DFT results

amorphous Ga-Zn oxide (Ga:Zn = 2:1), Ga atom (neighbours O at 1.82, 1.84 and 1.91 Å; H at 1.60 Å; nearest metal Ga at 2.68 Å; 1.6 Å from the defect) at an O vacancy with two H 3.4 and 5.8 Å away (charge +2; as one H on metal and a hydroxyl; the missing O was bonded to 2 Ga and 1 Zn; the metals nearest to the vacant site are Ga at 1.7 Å, Ga at 2.0 Å, Zn at 2.2 Å, Ga at 3.3 Å and Zn at 3.4 Å) by HSE06 on r2SCAN geometries (remark: such values missed their lab check; a learned potential made the glass; includes a lasting rearrangement of the glass) => NQCC C_Q for Ga-71 21.3 MHz, electric-field-gradient (EFG) asymmetry η 0.56
a-InGaO (In:Ga = 1:5), Ga atom (bonded to 5 O; to 4 O without the defect; 3.23 Å from the defect) at an O vacancy (charge +2; the missing O was bonded to 2 In and 2 Ga; nearest metals Ga at 1.7 Å, Ga at 2.2 Å, In at 2.5 Å, In at 2.9 Å and Ga at 3.1 Å) by LAK on r2SCAN geometries (remark: such values missed their lab check; a learned potential made the glass; includes a lasting rearrangement of the glass; the sign means little, as η is near 1) => NQCC C_Q for Ga-71 10.4 MHz
a-GaZnO (Ga:Zn = 1:5), Ga atom (bonded to 4 O; 3.27 Å from the defect) at an O vacancy holding two H (charge 0; as two H on metals; the missing O was bonded to 1 Ga and 3 Zn; nearest metals Ga at 1.8 Å, Zn at 2.0 Å, Zn at 2.7 Å, Zn at 2.8 Å and Zn at 3.1 Å) by LAK on r2SCAN geometries (remark: such values missed their lab check; a learned potential made the glass) => NQCC C_Q for Ga-71 -17.6 MHz
a-InGaO (In:Ga = 1:1), Ga atom (bonded to 4 O; to 5 O without the defect; 2.38 Å from the defect) at an O vacancy holding two H (charge 0; as two H on metals; the missing O was bonded to 3 In and 1 Ga; nearest metals In at 1.9 Å, In at 2.1 Å, Ga at 2.4 Å, In at 2.5 Å and In at 3.9 Å) by LAK on r2SCAN geometries (remark: such values missed their lab check; a learned potential made the glass) => NQCC C_Q for Ga-71 26.9 MHz
amorphous In-Ga-Zn-O (In:Ga:Zn = 1:4:1), Ga atom (bonded to 6 O; 3.98 Å from the defect) at an O vacancy (charge +2; the missing O was bonded to 3 Ga; nearest metals Ga at 2.4 Å, Ga at 2.8 Å, Ga at 2.9 Å, Ga at 3.2 Å and Ga at 3.3 Å) by r2SCAN (remark: such values missed their lab check; a learned potential made the glass; includes a lasting rearrangement of the glass) => NQCC C_Q for Ga-71 -21.5 MHz, electric-field-gradient (EFG) asymmetry η 0.10
a-InGaO (In:Ga = 1:2), Ga atom (bonded to 4 O; 3.67 Å from the defect) at interstitial H (charge -1; as H on metal; nearest metals Ga at 1.6 Å, In at 2.5 Å, Ga at 2.7 Å, Ga at 2.8 Å and In at 3.5 Å) by LAK on r2SCAN geometries (remark: such values missed their lab check; a learned potential made the glass; usually not the lowest form at this charge; includes a lasting rearrangement of the glass) => NQCC C_Q for Ga-71 13.3 MHz
amorphous Ga-Zn oxide (Ga:Zn = 5:1), Ga atom (bonded to 4 O at 1.81 to 1.88 Å) (the 3rd highest in coupling of 3 such), defect-free, quenched sample 5 by LAK on r2SCAN geometries (remark: such values missed their lab check; a learned potential made the glass) => NQCC C_Q for Ga-71 16.1 MHz
amorphous In-Ga-Zn-O (In:Ga:Zn = 1:2:1), Ga atom (bonded to 5 O; 2.65 Å from the defect) at interstitial H (charge +1; as a hydroxyl; nearest metals Zn at 2.2 Å, Zn at 2.6 Å, Ga at 2.7 Å, Ga at 2.8 Å and In at 2.9 Å) by HSE06 on r2SCAN geometries (remark: such values missed their lab check; a learned potential made the glass) => NQCC C_Q for Ga-71 -12.1 MHz
a-GaZnO (Ga:Zn = 1:1), Ga atom (with a share of the trapped electrons; neighbours O at 1.94, 1.94 and 1.96 Å; nearest metal Zn at 2.41 Å; 3.87 Å from the defect) at interstitial H (charge -1; as a hydroxyl; nearest metals Zn at 2.4 Å, Ga at 2.5 Å, Ga at 2.6 Å, Zn at 2.6 Å and Ga at 2.9 Å) by LAK on r2SCAN geometries (remark: such values missed their lab check; a learned potential made the glass; metals trap two of the electrons) => NQCC C_Q for Ga-71 -26.3 MHz, electric-field-gradient (EFG) asymmetry η 0.69
a-InGaO (In:Ga = 2:1), Ga atom (bonded to 4 O at 1.84 to 1.89 Å), quenched structure 3, no defects by r2SCAN with semicore states (remark: such values missed their lab check; a learned potential made the glass) => NQCC C_Q for Ga-71 -11.1 MHz
amorphous In-Ga-Zn oxide (In:Ga:Zn = 2:3:1), Ga atom (bonded to 5 O at 1.89 to 2.04 Å), defect-free, quenched sample 8 by r2SCAN with semicore states (remark: such values missed their lab check; a learned potential made the glass; the sign means little, as η is near 1) => NQCC C_Q for Ga-71 -18.4 MHz
amorphous In-Ga-Zn-O (In:Ga:Zn = 1:3:6), Ga atom (bonded to 4 O at 1.83 to 1.91 Å) (the higher in coupling of 2 such), quenched structure 5, no defects by LAK on r2SCAN geometries (remark: such values missed their lab check; a learned potential made the glass) => NQCC C_Q for Ga-71 13.4 MHz
amorphous-phase Ga2O3, Ga atom (bonded to 4 O; 3.20 Å from the defect) at an O vacancy holding one H (charge -1; as H on metal; the missing O was bonded to 3 Ga; nearest metals Ga at 1.6 Å, Ga at 1.9 Å, Ga at 2.1 Å, Ga at 3.2 Å and Ga at 3.4 Å) by HSE06 on r2SCAN geometries (remark: such values missed their lab check; a learned potential made the glass; metals trap two of the electrons) => NQCC C_Q for Ga-71 11.6 MHz
amorphous In-Ga-Zn oxide (In:Ga:Zn = 2:1:3), Ga atom (bonded to 4 O; 3.18 Å from the defect) at an O vacancy (charge +2; the missing O was bonded to 1 Ga and 3 Zn; nearest metals Zn at 2.2 Å, Ga at 2.2 Å, Zn at 2.2 Å, Zn at 2.6 Å and Ga at 3.2 Å) by HSE06 on r2SCAN geometries (remark: such values missed their lab check; a learned potential made the glass; includes a lasting rearrangement of the glass) => NQCC C_Q for Ga-71 22.0 MHz
amorphous In-Ga-Zn oxide (In:Ga:Zn = 1:1:2), Ga atom (with a share of the trapped electrons; neighbours O at 1.85, 2.00 and 2.00 Å; nearest metal In at 2.67 Å; 3.93 Å from the defect) at interstitial H (charge -1; as a hydroxyl; nearest metals Zn at 2.5 Å, Zn at 2.6 Å, Zn at 2.6 Å, Zn at 2.6 Å and In at 2.7 Å) by HSE06 on r2SCAN geometries (remark: such values missed their lab check; a learned potential made the glass; it may ionize in a larger cell; metals trap two of the electrons, and in HSE06 such forms are almost never as stable as charge +1; includes a lasting rearrangement of the glass) => NQCC C_Q for Ga-71 -32.2 MHz, electric-field-gradient (EFG) asymmetry η 0.79
low-density a-InGaZnO4 (ρ = 4.75 g/cm³), Ga atom (bonded to 5 O; to 4 O without the defect; 2.41 Å from the defect) at interstitial H (charge +1; as a hydroxyl; nearest metals Ga at 2.4 Å, Zn at 2.6 Å, In at 2.7 Å, Ga at 3.2 Å and Zn at 3.3 Å) by LAK on r2SCAN geometries (remark: such values missed their lab check; a learned potential made the glass; includes a lasting rearrangement of the glass) => NQCC C_Q for Ga-71 -30.0 MHz
amorphous In-Ga-Zn oxide (In:Ga:Zn = 3:2:1), Ga atom (bonded to 4 O; to 5 O without the defect; 2.90 Å from the defect) at interstitial H (charge +1; as a hydroxyl; nearest metals Ga at 2.5 Å, In at 2.6 Å, In at 2.7 Å, In at 2.8 Å and In at 2.8 Å) by HSE06 on r2SCAN geometries (remark: such values missed their lab check; a learned potential made the glass) => NQCC C_Q for Ga-71 -27.8 MHz
amorphous In-Ga-Zn-O (In:Ga:Zn = 10:1:1), Ga atom (neighbours O at 1.85, 1.86, 2.06 and 2.11 Å; H at 1.62 Å; nearest metal In at 3.07 Å; 1.62 Å from the defect) at an O vacancy holding two H (charge 0; as two H on metals; the missing O was bonded to 3 In and 1 Ga; nearest metals Ga at 1.8 Å, In at 2.3 Å, In at 2.4 Å, In at 2.5 Å and In at 3.6 Å) by r2SCAN (remark: such values missed their lab check; a learned potential made the glass; includes a lasting rearrangement of the glass) => NQCC C_Q for Ga-71 17.9 MHz, electric-field-gradient (EFG) asymmetry η 0.34
amorphous In-Ga-Zn oxide (In:Ga:Zn = 1:3:2), Ga atom (neighbours O at 1.85, 1.87, 1.92 and 1.97 Å; H at 1.75 Å; nearest metal Zn at 2.86 Å; 1.75 Å from the defect) at interstitial H (charge -1; as H on metal; nearest metals Ga at 1.8 Å, Zn at 1.8 Å, Zn at 2.8 Å, In at 2.9 Å and Ga at 3.1 Å) by HSE06 on r2SCAN geometries (remark: such values missed their lab check; a learned potential made the glass; usually not the lowest form at this charge) => NQCC C_Q for Ga-71 7.2 MHz, electric-field-gradient (EFG) asymmetry η 0.43
a-GaZnO (Ga:Zn = 1:2), Ga atom (neighbours O at 1.83, 1.84 and 1.87 Å; H at 1.62 Å; nearest metal Zn at 2.78 Å; 1.62 Å from the defect) at an O vacancy with one H 2.1 Å away (charge +1; as H on metal; the missing O was bonded to 3 Ga; the metals nearest to the vacant site are Ga at 1.9 Å, Ga at 2.2 Å, Ga at 2.4 Å, Zn at 2.6 Å and Zn at 2.7 Å) by LAK on r2SCAN geometries (remark: such values missed their lab check; a learned potential made the glass; the sign means little, as η is near 1) => NQCC C_Q for Ga-71 9.7 MHz, electric-field-gradient (EFG) asymmetry η 0.87